How well do first-principles methods describe Dy2MgTiO6 (P21/c)?

### Static dielectric constant
| source | value | notes |
|---|---|---|
| r²SCAN+rVV10 | 22.4 | calculated |
| PBE0 | 23.2 | calculated |
| lab | 23 | ceramic, at 10 GHz |